Task: estimate the GGA-PBEsol result for TlCaSbBr₅Cl (P1, No. 1).
Answer: direction-averaged hole mass mh (harmonic mean) 1.329 mₑ, GH 5.15 GPa, aggregate Young's modulus Y (VRH) 13.85 GPa, highest phonon frequency at q = 0 for the cell used in the calculation 224.7 cm-1, alloy formation enthalpy from the P312 parent compounds CaTlSbCl₆ and CaTlSbBr₆ 0.263 meV per atom and Poisson's ratio from the Hill-averaged bulk and shear moduli 0.345

Q: What does r²SCAN give for ordered Cd₀.₂₅Hg₀.₇₅Te (R3m, No. 160) (at p = 1.5 GPa)?
A: The V/N is 34.3 Å3/atom.

Task: estimate the PET-OMat-S (machine-learned potential) result for Sc₃C₂ (R3̄c, No. 167).
Answer: elastic Debye temperature θD 562.1 K

Task: estimate the HLE17 result for Ba2ZnTe2F2 (P-4m2).
Answer: calculated minimum direct band gap 2.162 eV

Task: estimate the r²SCAN result for BaB₂GeO₆ (R3̄, No. 148) (-1.5% uniaxial deformation along [0001]).
Answer: V/N 11.6 Å3/atom

Task: estimate the r²SCAN result for ordered Hg₀.₈Cd₀.₂Se₀.₄Te₀.₆ (Imm2, No. 44) (lattice parameters set to Hg₄ZnSe₂Te₃ values).
Answer: mean nearest-neighbour (NN) spacing 2.722 Å and Cd-site bond length averaged over the 4 nearest neighbours 2.714 Å

Task: estimate the PET-OMAD-S (machine-learned potential) result for Ti2TaMo3 (Cmmm).
Answer: bulk modulus B 176 GPa

Q: What does r²SCAN give for Bi₄MgO₈ (P1̄, No. 2)?
A: The V/N is 15.2 Å3/atom.

Task: estimate the B3PW91 result for ZrSnO4 (I-4m2) (+2.4% biaxial strain in the (001) plane).
Answer: calculated energy gap 4.94 eV

Task: estimate the r²SCAN result for IrEuGe₂ (R3̄m, No. 166) (remark: doubtful: differences from other cells or methods may come from unequal k-meshes, smearings or other settings).
Answer: frequency of the lowest Γ-point optical mode (negative values denote imaginary frequencies) 77.38 cm-1

Q: What does HSE give for CsRb3Ca4As2Sb2 (I4mm)?
A: The calculated energy gap is 2.08 eV.

Q: What does GGA-PBEsol give for Cu₂CaO₄ (I4₁/a, No. 88)?
A: The calculated energy gap is 0.68 eV.

Task: estimate the r²SCAN result for TaPt5 (Cmmm) (at 4 GPa).
Answer: density of states within about 0.2 eV of the Fermi energy 0.686 states/eV per atom

Task: estimate the r²SCAN result for PdNiCo₄Sc₆ (I4/mmm, No. 139).
Answer: V/N 16.0 Å3/atom

Task: estimate the PET-MAD-S 1.6 (machine-learned potential) result for ordered Ta₀.₂₅Nb₀.₇₅VAl (Pmm2, No. 25) (remark: without LO-TO splitting).
Answer: highest-frequency Γ mode without LO–TO splitting 516 cm-1

Q: What does PET-OMat-S (machine-learned potential) give for ordered Sr₁.₅Ca₀.₅Ag₃In (Pm, No. 6)?
A: The bulk modulus B is 39 GPa.

Task: estimate the GGA-PBEsol result for SnGe4Pb (P3m1).
Answer: V/N 27.7 Å3/atom

Task: estimate the r2SCAN+D3(BJ) result for ordered Zn₀.₅Cd₀.₅At₂ (P222₁, No. 17).
Answer: calculated minimum direct band gap 2.082 eV

Q: What does GGA-PBEsol give for BiLaCa₂O₆ (C2/m, No. 12) (lattice parameters set to Ca₂LaNbO₆ values)?
A: The frequency of the lowest Γ-point optical mode (negative values denote imaginary frequencies) is -90.23 cm-1, the average electronic part of the relative permittivity is 4.585 and the direction-averaged n(0) is 2.141.

Task: estimate the PET-MAD-S 1.6 (machine-learned potential) result for Pt₃Hf₅ (P4̄m2, No. 115).
Answer: GH 42.06 GPa, aggregate Young's modulus Y (VRH) 115.6 GPa, elastic tensor component C11 230.5 GPa, elastic tensor component C12 89.73 GPa, elastic tensor component C13 112.8 GPa and elastic tensor component C33 301.2 GPa

Q: What does PET-OMAD-S (machine-learned potential) give for Y₂Se₂Te (Immm, No. 71)?
A: The GH is 23.38 GPa, the aggregate Young's modulus Y (VRH) is 58.88 GPa, the Poisson's ratio from the Hill-averaged bulk and shear moduli is 0.259, the polycrystalline P-wave velocity is 3.788 km s⁻¹, the isotropic aggregate VS is 2.160 km s⁻¹ and the elastic Debye temperature θD is 228.2 K.

Q: What does GFN1-xTB (tight binding) give for B₃PN₂ (Cmcm, No. 63) (remark: doubtful: the cell and its end members may not have kept one structure)?
A: The alloy formation enthalpy from the P63/mmc parent compounds BN and BP is 194.8 meV per atom.

Q: What does PET-OMat-S (machine-learned potential) give for Pt₄VMnZr₂ (Cmmm, No. 65) (remark: without LO-TO splitting)?
A: The highest-frequency Γ mode without LO–TO splitting is 236 cm-1.

Task: estimate the TM result for ordered AuCd₀.₅Zn₁.₅Al₀.₅Ga₀.₅S₄ (P1, No. 1).
Answer: effective mass of electrons 0.17 mₑ